crystal	case	method	remark	thermochemical threshold at 0 K [eV]
the gas-phase dissociative electron attachment e⁻ + GaH(OEt) → Ga(OEt) + H⁻	-	PBE0-D3(BJ)//ωB97X-D3(BJ)	not checked against measurements	0.47
reaction TeO2F(g) + e⁻ → TeOF⁺(g) + O(g) + 2e⁻	-	B2GP-PLYP-D3(BJ)//ωB97X-D3(BJ)	not checked against measurements	11.65
gas-phase ion-pair formation e⁻ + HfCp → Hf⁺ + Cp⁻ + e⁻	-	CCSD(T)//ωB97X-D3(BJ)	not checked against measurements; spin-contaminated; an atom's spin-orbit lowering may be too small	8.99
the gas-phase dissociative electron attachment e⁻ + Ti(NCO)(OMe)3 → Ti(OMe)3 + NCO⁻	-	ωB97M-V//ωB97X-D3(BJ)	not checked against measurements	0.73
dissociative ionization of gaseous CO(OH)2 into C(OH)2 + O⁺ + 2 e⁻ by electron impact	parent molecule: carbonic acid	CCSD(T)//ωB97X-D3(BJ)	-	20.15
the gas-phase dissociative electron attachment e⁻ + MnBr(CO)4 → Mn(CO)4⁻ + Br	-	ωB97M-V//ωB97X-D3(BJ)	not checked against measurements; far from the other functionals; the double hybrid and the other functionals disagree	1.49
the gas-phase dissociative ionization e⁻ + ZnH(SH) → ZnH + SH⁺ + 2 e⁻	-	PBE0-D3(BJ)//ωB97X-D3(BJ)	not checked against measurements	13.95
dissociation of an isolated RhH3 molecule into RhH2 and H⁻ upon capture of a free electron	-	PBE0-D3(BJ)//ωB97X-D3(BJ)	not checked against measurements	2.15
dissociative ionization of gaseous CoClBr into CoBr + Cl⁺ + 2 e⁻ by electron impact	-	B2GP-PLYP-D3(BJ)//ωB97X-D3(BJ)	not checked against measurements; spin-contaminated; an electronic state is unsure	17.48
gas-phase dissociative ionization e⁻ + TeMe(NHMe) → Te(NHMe) + CH3⁺ + 2 e⁻	-	ωB97M-V//ωB97X-D3(BJ)	not checked against measurements	11.86
the gas-phase dissociative electron attachment e⁻ + FeH(CO)3 → Fe(CO)3 + H⁻	-	r²SCAN-D4//ωB97X-D3(BJ)	not checked against measurements	1.92
dipolar dissociation (DD) channel e⁻ + RuCl3(OH) → [OH]⁻ + [RuCl3]⁺ + e⁻ (gas phase)	-	CCSD(T)//ωB97X-D3(BJ)	not checked against measurements; some of this molecule's thresholds have a large triples correction	10.39
dissociation of an isolated BF2Br molecule into BFBr and F⁻ upon capture of a free electron	-	CCSD(T)//ωB97X-D3(BJ)	not checked against measurements	3.83
reaction TiClBr2(g) + e⁻ → TiClBr⁺(g) + Br(g) + 2e⁻	-	PBE0-D3(BJ)//ωB97X-D3(BJ)	not checked against measurements	11.80
reaction FeBr(CO)(g) + e⁻ → FeBr⁻(g) + CO⁺(g) + e⁻	-	B2GP-PLYP-D3(BJ)//ωB97X-D3(BJ)	not checked against measurements	14.34
gas-phase ion-pair formation e⁻ + iPrOH → CH3CH(CH2)OH⁺ (rearranged) + H⁻ + e⁻	parent molecule: isopropanol	r²SCAN-D4//ωB97X-D3(BJ)	not checked against measurements	9.23
the gas-phase dissociative electron attachment e⁻ + Mo(EtCp)2 → Mo(EtCp) + EtCp⁻	-	ωB97M-V//ωB97X-D3(BJ)	not checked against measurements	3.89
electron-induced heterolytic cleavage HfF(OH)3 → Hf(OH)3⁺ + F⁻ in the gas phase	-	PBE0-D3(BJ)//ωB97X-D3(BJ)	not checked against measurements	9.95
gas-phase dissociative electron attachment e⁻ + HfEtCl → HfCl + C2H5⁻	-	ωB97M-V//ωB97X-D3(BJ)	not checked against measurements; the spin-orbit correction may lower a closed shell slightly too much	3.15
dissociation of an isolated FeOBr molecule into FeO and Br⁻ upon capture of a free electron	-	CCSD(T)//ωB97X-D3(BJ)	not checked against measurements; some of this molecule's thresholds have a large triples correction	0.34
the gas-phase dissociative electron attachment e⁻ + Zr(CH2tBu)Cl3 → ZrCl3 + CH2tBu⁻	-	PBE0-D3(BJ)//ωB97X-D3(BJ)	not checked against measurements	2.87
dissociation of an isolated GaOI molecule into GaI and O⁻ upon capture of a free electron	-	B2GP-PLYP-D3(BJ)//ωB97X-D3(BJ)	not checked against measurements	1.94
the gas-phase dissociative electron attachment e⁻ + Hf(NMe2)2(OH)2 → Hf(NMe2)2(OH) + OH⁻	-	r²SCAN-D4//ωB97X-D3(BJ)	not checked against measurements	3.93
electron-induced heterolytic cleavage Zn(GeH3)Cl → Zn(GeH3)⁺ + Cl⁻ in the gas phase	-	CCSD(T)//ωB97X-D3(BJ)	not checked against measurements	7.92
gas-phase ion-pair formation e⁻ + BH3(NMe3) → BH2(NMe3)⁺ + H⁻ + e⁻	-	B2GP-PLYP-D3(BJ)//ωB97X-D3(BJ)	not checked against measurements	8.80
gas-phase dissociative ionization e⁻ + BMe(AsH3) → BMe + AsH3⁺ + 2 e⁻	-	B2GP-PLYP-D3(BJ)//ωB97X-D3(BJ)	not checked against measurements; a ground state's spin is unsure	9.72
fragmentation of gas-phase CF3CF=CHF into neutral CHFCFCF2 and the atomic fluorine anion upon electron capture	parent molecule: (Z)-1,2,3,3,3-pentafluoropropene	r²SCAN-D4//ωB97X-D3(BJ)	not checked against measurements	1.52
fragmentation of an isolated RhH(CO)4 molecule into RhH(CO)3⁻ and CO upon electron attachment	-	B2GP-PLYP-D3(BJ)//ωB97X-D3(BJ)	not checked against measurements	-0.43
Br⁻/AlBr3(py) DEA channel (gas phase, AlBr2(py) as the neutral fragment)	py: pyridine	PBE0-D3(BJ)//ωB97X-D3(BJ)	not checked against measurements	1.20
gas-phase dissociative electron attachment e⁻ + SiHEt → SiEt⁻ + H	-	ωB97M-V//ωB97X-D3(BJ)	not checked against measurements	2.50
Cl⁻ formation from gas-phase ReCl by electron attachment with loss of atomic Re	-	B2GP-PLYP-D3(BJ)//ωB97X-D3(BJ)	not checked against measurements; includes a large, rough spin-orbit shift; a ground state's spin is unsure	-0.17
the gas-phase ion-pair formation e⁻ + SiMe3(NiPr2) → SiMe2(NiPr2)⁺ + CH3⁻ + e⁻	-	B2GP-PLYP-D3(BJ)//ωB97X-D3(BJ)	not checked against measurements	8.94